Computed values

According to PET-MAD-S 1.6+D3(BJ) (machine-learned potential), BST50 [No. 99] ((001) plane strained biaxially by +1.6%) has an energy relative to the unstrained structure of 6.274 meV/atom and a mean in-plane stress (negative in compression) of 5.018 GPa.
At the GGA-PBEsol level, AlNO4 [No. 82] shows an average volume per atom of 10.9 Å³ per atom.